First-principles data

CdGaAsSe [R3m], on the lattice of CdGaAsS
functional: DFT-r2SCAN
computed E<sub>g</sub>: 0.97 eV

Ba<sub>2</sub>Cd<sub>2</sub>Au<sub>4</sub>ZnAg [C222]
functional: DFT-r2SCAN
atomic volume: 24.7 Å³ per atom

NaSr<sub>2</sub>AcTe<sub>4</sub> [P2/m]
functional: MACE-MPA-0 (machine-learned potential)
E<sub>f</sub>: -1.58 eV/atom

BaB<sub>2</sub>SiSe<sub>6</sub> [P1]
functional: PET-MAD-S 1.6 (machine-learned potential)
lowest ω<sub>opt</sub>(Γ) (< 0 if imaginary): 59.44 cm^-1

Ag<sub>2</sub>ZrCl<sub>6</sub> [R-3]
functional: M08-SO
computed E<sub>g</sub>: 6.93 eV

CdPbGeO<sub>4</sub> [Pmc2<sub>1</sub>], +0.8% isotropic strain within the (100) plane
functional: DFT-r2SCAN
electronic density of states near the Fermi level (within about 0.4 eV): 0.098 states/eV per atom
strain energy per atom: 0.698 meV/atom
mean in-plane stress (negative in compression): 1.014 GPa

MgSiPAs [I2<sub>1</sub>2<sub>1</sub>2<sub>1</sub>]
functional: TASK
m<sub>h</sub>* (harmonic average over directions): 0.362 m_0

ordered Rb<sub>0.75</sub>Li<sub>0.25</sub>I<sub>2</sub> [Cm]
functional: DFT-HSE06
remark: doubtful
electron effective mass: 0.68 m_0

ZnSiPAs [Cc]
functional: PBEsol+D3(BJ)
electron effective mass: 0.34 m_0

GaAl<sub>2</sub>P<sub>3</sub> [Imm2], under 4 GPa
functional: vdW-DF3-opt2
atomic volume: 19.7 Å³ per atom

NbTi3CN3 [P3m1]
functional: PET-OMat-S (machine-learned potential)
lowest ω<sub>opt</sub>(Γ) (< 0 if imaginary): 101.0 cm^-1

ordered ZrSe<sub>1.75</sub>S<sub>0.25</sub> [Cm]
functional: r2SCAN+D3(BJ)
maximum zone-centre vibrational frequency of the computational cell: 305.3 cm^-1
excess enthalpy over a mechanical mixture of P63mc ZrS<sub>2</sub> and P63mc ZrSe<sub>2</sub>: 1.118 meV/atom

Hg<sub>5</sub>SSe<sub>3</sub>Te [R3m]
functional: DFT-r2SCAN
remark: without LO-TO splitting
maximum zone-center phonon frequency (no LO-TO splitting): 248 cm^-1

Lu2YAlO6 [R-3]
functional: PET-MAD-S 1.6+D3(BJ) (machine-learned potential)
remark: without LO-TO splitting
maximum zone-center phonon frequency (no LO-TO splitting): 673 cm^-1

K<sub>3</sub>RbGe<sub>2</sub>As<sub>4</sub> [Cm], -2% axial strain in the [100] direction
functional: DFT-r2SCAN
atomic volume: 31.3 Å³ per atom

La<sub>5</sub>LiS<sub>8</sub> [I-4]
functional: SCAN
electron effective mass: 0.70 m_0